Calculated properties

gaseous PH2(NEt2)
functional: PBE0-D3(BJ)
permanent electric dipole moment: 1.50 D
E(HOMO): -6.51 eV
calculated HOMO-LUMO energy gap: 6.28 eV
zero-point correction: 413.1 kJ/mol
standard molar entropy at 298 K: 377 J/(mol K)
harmonic frequency of the mode with the highest IR intensity: 2281 cm-1